DFT results

Within r²SCAN+rVV10, ordered W0.5Mo0.5Se1.75S0.25 (P1, No. 1) is found to have a ΔH_mix relative to WMoSe4 (Cm) and WMoS4 (Cm) of 0.088 meV atom⁻¹.